{"compound": "W4VGe3Si7", "space_group": "Cm", "method": "LDA", "remark": "doubtful: the average over energy may be far from the value at the Fermi level itself, and can even change the other way", "electronic DOS in a window of about ±0.4 eV centered on the Fermi energy [states/eV per atom]": 0.250}